DFT results

| compound | functional | remark | Schottky barrier to the conduction band [eV] | Schottky barrier to the valence band [eV] |
|---|---|---|---|---|
| Si(100)–Gd5Si3 interface, with segregated As | r2SCAN with HSE06 band edges | this method failed its lab check; 4f levels left out | 0.16 | 0.96 |